DFT results

DFT (PBE) predicts that V_C (q = 0) (site 1 of 2) in hexagonal tantalum carbide (space group P6_3mc, No. 186) (32-atom host supercell) has a DOS near EF (about ±0.4 eV) of 0.424 states/eV per atom.

MACE-MPA-0 (machine-learned potential) gives the (11-20) surface of Cd2AsCl (space group P3m1) (4.4 Å film) a surface energy of 0.08 J/m^2.

DFT (PBE) predicts that Hg_Al in tetragonal aluminum vanadate (space group I-4m2, No. 119) (1/5 substitution) (remark: doubtful) has a total magnetization of the cell of 0.088 μB and a max. atomic spin moment ms of 0.006 μB.

DFT (PBE) gives orthorhombic Cd2MgZnS2Se2 (space group Fmm2, No. 42) a density ρ of 4.364 g/cc, an average nearest-neighbor distance ⟨dNN⟩ of 2.474 Å, a lattice constant a of 8.294 Å, a lattice parameter b of 8.362 Å, a c of 11.78 Å and an average distance from Zn to its 4 nearest neighbors of 2.438 Å.